Calculated properties

HSE06 on r²SCAN geometries gives an O atom (bonded to 1 In and 3 Zn; 3.96 Å from the defect) at interstitial H (charge -1; as a hydroxyl; nearest metals Zn at 2.4 Å, In at 2.6 Å, Ga at 2.6 Å, Ga at 2.6 Å and Zn at 2.7 Å) in amorphous In-Ga-Zn oxide (In:Ga:Zn = 1:3:6) (remark: such values missed their lab check; a learned potential made the glass; metals trap two of the electrons, and in HSE06 such forms are almost never as stable as charge +1) a quadrupole coupling C_Q of ¹⁷O of 2.98 MHz.
LAK on r²SCAN geometries predicts that an O atom (bonded to 1 Ga and 2 Zn; 3.07 Å from the defect) at interstitial H (charge +1; as a hydroxyl; nearest metals Zn at 2.4 Å, Zn at 2.4 Å, Zn at 2.4 Å, Zn at 2.6 Å and In at 2.7 Å) in amorphous indium gallium zinc oxide with an atomic ratio of In:Ga:Zn = 1:1:4 (remark: such values missed their lab check; a learned potential made the glass; includes a lasting rearrangement of the glass) has a quadrupole coupling C_Q of ¹⁷O of 4.61 MHz.
LAK on r²SCAN geometries predicts that an O atom (bonded to 2 Ga and 1 Zn; 2.99 Å from the defect) at an O vacancy holding one H (charge +1; as H on metal; the missing O was bonded to 1 Ga and 3 Zn; nearest metals Ga at 1.8 Å, Zn at 2.3 Å, Zn at 2.4 Å, Zn at 2.5 Å and Zn at 3.6 Å) in amorphous gallium zinc oxide with an atomic Ga:Zn ratio of 1:2 (remark: such values missed their lab check; a learned potential made the glass) has a quadrupole coupling C_Q of ¹⁷O of 5.49 MHz.
r2SCAN predicts that an O atom (bonded to 1 In and 2 Ga; 3.82 Å from the defect) at an O vacancy holding one H (charge +1; as H on metal; the missing O was bonded to 1 In and 2 Ga; nearest metals Ga at 1.8 Å, Ga at 1.9 Å, In at 2.4 Å, Ga at 3.2 Å and Ga at 3.5 Å) in amorphous indium gallium zinc oxide with an atomic ratio of In:Ga:Zn = 1:4:1 (remark: such values missed their lab check; a learned potential made the glass) has a quadrupole coupling C_Q of ¹⁷O of 5.46 MHz and a field-gradient asymmetry η of 0.76.
r2SCAN predicts that an O atom (bonded to 2 In and 2 Zn; 3.54 Å from the defect) at an O vacancy (charge +2; the missing O was bonded to 1 Ga and 3 Zn; nearest metals Zn at 2.1 Å, Zn at 2.3 Å, Ga at 2.9 Å, Zn at 2.9 Å and Zn at 3.4 Å) in amorphous indium gallium zinc oxide with an atomic ratio of In:Ga:Zn = 1:1:2 (remark: such values missed their lab check; a learned potential made the glass) has a quadrupole coupling C_Q of ¹⁷O of 1.70 MHz and a field-gradient asymmetry η of 0.49.
r²SCAN with semicore states gives an O atom (bonded to 2 In and 2 Zn at 1.92 to 2.54 Å) in amorphous indium gallium zinc oxide with an atomic ratio of In:Ga:Zn = 2:1:3 (no defects, quench #4) (remark: such values missed their lab check; a learned potential made the glass) a quadrupole coupling C_Q of ¹⁷O of 2.16 MHz.
HSE06 on r²SCAN geometries predicts that an O atom (bonded to 2 Ga and 1 Zn; 2.79 Å from the defect) at an O vacancy holding two H (charge 0; as two H on metals; the missing O was bonded to 3 Ga; nearest metals Ga at 1.8 Å, Ga at 2.1 Å, Ga at 2.2 Å, Zn at 3.4 Å and Ga at 3.5 Å) in amorphous gallium zinc oxide with an atomic Ga:Zn ratio of 2:1 (remark: such values missed their lab check; a learned potential made the glass) has a quadrupole coupling C_Q of ¹⁷O of 4.37 MHz.
LAK on r²SCAN geometries predicts that an O atom (bonded to 2 In and 1 Ga; 2.87 Å from the defect) at an O vacancy holding one H (charge -1; as H on metal; the missing O was bonded to 1 In and 2 Ga; nearest metals Ga at 1.8 Å, In at 2.4 Å, Ga at 2.8 Å, In at 3.4 Å and Ga at 3.5 Å) in amorphous indium gallium zinc oxide with an atomic ratio of In:Ga:Zn = 3:2:1 (remark: such values missed their lab check; a learned potential made the glass; it may ionize in a larger cell; metals trap two of the electrons, and in HSE06 such forms are almost never as stable as charge +1) has a quadrupole coupling C_Q of ¹⁷O of 5.26 MHz.
HSE06 on r²SCAN geometries gives an O atom (bonded to 1 In and 2 Ga; 2.40 Å from the defect) at an O vacancy holding one H (charge -1; as H on metal; the missing O was bonded to 1 In and 3 Ga; nearest metals Ga at 1.7 Å, Ga at 1.9 Å, Ga at 2.2 Å, In at 2.5 Å and Ga at 3.4 Å) in amorphous indium gallium oxide with an atomic In:Ga ratio of 1:2 (remark: such values missed their lab check; a learned potential made the glass; it may ionize in a larger cell; metals trap two of the electrons, and in HSE06 such forms are almost never as stable as charge +1) a quadrupole coupling C_Q of ¹⁷O of 5.47 MHz.
r²SCAN with semicore states predicts that an O atom (bonded to 3 In at 2.02 to 2.26 Å) in amorphous indium gallium oxide with an atomic In:Ga ratio of 3:1 (no defects, quench #6) (remark: such values missed their lab check; a learned potential made the glass) has a quadrupole coupling C_Q of ¹⁷O of 5.32 MHz.
r2SCAN predicts that an O atom (bonded to 2 In and 2 Zn; 3.03 Å from the defect) at interstitial H (charge -1; as H on metal; nearest metals Zn at 1.6 Å, Zn at 2.2 Å, Zn at 2.7 Å, In at 2.8 Å and Zn at 3.0 Å) in amorphous In-Zn oxide (In:Zn = 2:1) (remark: such values missed their lab check; a learned potential made the glass; usually not the lowest form at this charge; includes a lasting rearrangement of the glass) has a quadrupole coupling C_Q of ¹⁷O of 3.48 MHz and a field-gradient asymmetry η of 0.26.
r²SCAN with semicore states gives an O atom (bonded to 1 In and 3 Zn at 1.92 to 2.08 Å) in amorphous In-Zn oxide (In:Zn = 1:5) (defect-free, quenched sample 5) (remark: such values missed their lab check; a learned potential made the glass) a quadrupole coupling C_Q of ¹⁷O of 1.54 MHz.
r2SCAN predicts that an O atom (bonded to 1 In, 1 Ga and 2 Zn; 3.11 Å from the defect) at an O vacancy (charge +2; the missing O was bonded to 2 In, 1 Ga and 1 Zn; nearest metals Zn at 2.2 Å, Ga at 2.3 Å, In at 2.5 Å, In at 2.5 Å and Ga at 3.2 Å) in amorphous In-Ga-Zn oxide (In:Ga:Zn = 4:1:1) (remark: such values missed their lab check; a learned potential made the glass; includes a lasting rearrangement of the glass; the sign means little, as η is near 1) has a quadrupole coupling C_Q of ¹⁷O of -2.86 MHz and a field-gradient asymmetry η of 0.98.
HSE06 on r²SCAN geometries predicts that an O atom (bonded to 4 Zn; 3.04 Å from the defect) at an O vacancy holding one H (charge -1; as H on metal; the missing O was bonded to 1 In and 2 Zn; nearest metals Zn at 1.7 Å, Zn at 1.9 Å, In at 2.1 Å, Zn at 3.3 Å and Zn at 3.5 Å) in amorphous indium zinc oxide with an atomic In:Zn ratio of 1:1 (remark: such values missed their lab check; a learned potential made the glass; it may ionize in a larger cell; metals trap two of the electrons, and in HSE06 such forms are almost never as stable as charge +1; the sign means little, as η is near 1) has a quadrupole coupling C_Q of ¹⁷O of 2.09 MHz.
r2SCAN gives an O atom (bonded to 2 In and 2 Ga; 3.07 Å from the defect) at an O vacancy (charge 0; the missing O was bonded to 4 In; nearest metals In at 1.7 Å, In at 1.9 Å, In at 2.3 Å, In at 2.4 Å and Ga at 3.5 Å) in amorphous indium gallium oxide with an atomic In:Ga ratio of 2:1 (remark: such values missed their lab check; a learned potential made the glass; it may ionize in a larger cell) a quadrupole coupling C_Q of ¹⁷O of 2.29 MHz and a field-gradient asymmetry η of 0.25.
LAK on r²SCAN geometries predicts that an O atom (bonded to 1 In and 3 Ga at 1.88 to 2.38 Å) in amorphous In-Ga-Zn oxide (In:Ga:Zn = 1:2:1) (defect-free, quenched sample 7) (remark: such values missed their lab check; a learned potential made the glass) has a quadrupole coupling C_Q of ¹⁷O of 2.08 MHz.
r2SCAN gives an O atom (bonded to 1 In, 2 Ga and 1 Zn; 2.82 Å from the defect) at interstitial H (charge -1; as a hydroxyl; nearest metals Ga at 2.3 Å, Zn at 2.5 Å, Zn at 3.0 Å, In at 3.2 Å and Zn at 3.4 Å) in amorphous indium gallium zinc oxide with an atomic ratio of In:Ga:Zn = 1:3:2 (remark: such values missed their lab check; a learned potential made the glass; metals trap two of the electrons, and in HSE06 such forms are almost never as stable as charge +1; the sign means little, as η is near 1) a quadrupole coupling C_Q of ¹⁷O of -3.20 MHz and a field-gradient asymmetry η of 0.99.
r²SCAN with semicore states predicts that an O atom (bonded to 1 Ga and 2 Zn at 1.84 to 2.00 Å) in amorphous gallium zinc oxide with an atomic Ga:Zn ratio of 1:5 (no defects, quench #7) (remark: such values missed their lab check; a learned potential made the glass) has a quadrupole coupling C_Q of ¹⁷O of 3.46 MHz.
r2SCAN gives an O atom (bonded to 1 In and 3 Zn; 3.87 Å from the defect) at an O vacancy holding two H (charge 0; as two H on metals; the missing O was bonded to 1 In and 3 Zn; nearest metals In at 2.0 Å, Zn at 2.1 Å, Zn at 2.1 Å, Zn at 2.3 Å and In at 3.3 Å) in amorphous indium zinc oxide with an atomic In:Zn ratio of 1:3 (remark: such values missed their lab check; a learned potential made the glass) a quadrupole coupling C_Q of ¹⁷O of -1.91 MHz and a field-gradient asymmetry η of 0.89.
HSE06 on r²SCAN geometries gives an O atom (bonded to 2 Ga and 1 Zn; 2.73 Å from the defect) at an O vacancy (charge 0; the missing O was bonded to 2 Ga and 1 Zn; nearest metals Zn at 1.6 Å, Ga at 1.7 Å, Ga at 1.7 Å, Ga at 3.2 Å and Ga at 3.7 Å) in amorphous gallium zinc oxide with an atomic Ga:Zn ratio of 5:1 (remark: such values missed their lab check; a learned potential made the glass) a quadrupole coupling C_Q of ¹⁷O of 5.48 MHz.
LAK on r²SCAN geometries predicts that an O atom (bonded to 3 Ga; 3.51 Å from the defect) at an O vacancy holding one H (charge -1; as H on metal; the missing O was bonded to 3 In; nearest metals In at 1.7 Å, In at 1.8 Å, In at 2.2 Å, Zn at 3.1 Å and In at 3.2 Å) in a-InGaZnO₄ (remark: such values missed their lab check; a learned potential made the glass; it may ionize in a larger cell; metals trap two of the electrons, and in HSE06 such forms are almost never as stable as charge +1) has a quadrupole coupling C_Q of ¹⁷O of 5.66 MHz.
r2SCAN predicts that an O atom (bonded to 2 In, 1 Ga and 1 Zn; 3.22 Å from the defect) at interstitial H (charge +1; as a hydroxyl; nearest metals Ga at 2.4 Å, In at 2.6 Å, Ga at 2.6 Å, In at 2.9 Å and In at 2.9 Å) in amorphous indium gallium zinc oxide with an atomic ratio of In:Ga:Zn = 3:1:1 (remark: such values missed their lab check; a learned potential made the glass) has a quadrupole coupling C_Q of ¹⁷O of -2.59 MHz and a field-gradient asymmetry η of 0.66.
r2SCAN gives an O atom (bonded to 1 Ga and 2 Zn; 2.83 Å from the defect) at an O vacancy holding one H (charge +1; as H on metal; the missing O was bonded to 3 Ga; nearest metals Ga at 1.9 Å, Ga at 2.4 Å, Ga at 2.8 Å, Zn at 2.9 Å and Zn at 3.4 Å) in amorphous Ga-Zn oxide (Ga:Zn = 1:1) (remark: such values missed their lab check; a learned potential made the glass) a quadrupole coupling C_Q of ¹⁷O of 4.67 MHz and a field-gradient asymmetry η of 0.70.
r2SCAN gives an O atom (bonded to 1 In and 2 Ga; 3.04 Å from the defect) (the lower in coupling of 2 such) at an O vacancy holding one H (charge -1; as H on metal; the missing O was bonded to 1 In and 2 Ga; nearest metals Ga at 1.4 Å, Ga at 1.6 Å, In at 2.4 Å, Ga at 2.8 Å and Ga at 3.4 Å) in amorphous In-Ga oxide (In:Ga = 1:5) (remark: such values missed their lab check; a learned potential made the glass; metals trap two of the electrons, and in HSE06 such forms are almost never as stable as charge +1) a quadrupole coupling C_Q of ¹⁷O of 4.25 MHz and a field-gradient asymmetry η of 0.72.